Calculated properties

r2SCAN+rVV10 predicts that O-deficient orthorhombic Pca2_1 HfO2 with uncompensated vacancies on 1.56% of the O sites (film orientation: (111), biaxial strain: 0%, cell: Hf32O63) has a ⟨Z*⟩ of Hf of 5.17 e and a ⟨Z*⟩ of O of -2.63 e.
r2SCAN+rVV10 gives tetragonal P42/nmc HfO2 with N occupying 3.12% of anion sites and compensating V_O on 1.56% of O sites (in-plane lattice fixed to that of the (111)-oriented polar phase under +2% biaxial strain, own lowest-energy orientation, Hf32O61N2 supercell) (remark: the tetragonal cell is distorted, and is tetragonal only on average) a ⟨Z*⟩ of Hf of 5.18 e, a ⟨Z*⟩ of O of -2.61 e and a ⟨Z*⟩ of N of -3.20 e.